Calculated properties

When the band of the Si-O stretch of OH bonded to Si (mixed with the motion of the slab's own bonds; Si-O stretch of O bonded to Mo and Si; the higher in wavenumber of 2 such; 4 modes per cell) at the reacting site after the step O-H* + O-MoOCl3* → (O)2MoOCl2* + HCl (earlier: MoOCl4 binds at O-H and loses Cl as HCl) on amorphous SiO2 surface with 4.1 OH groups per nm² (1.5 nm² cell) is calculated with r2SCAN+rVV10 (remark: not checked against measurements; one small patch, and a learned potential made the glass; the product may have lower forms), the I_IR per cell (E ⊥ surface) is 240 km/mol.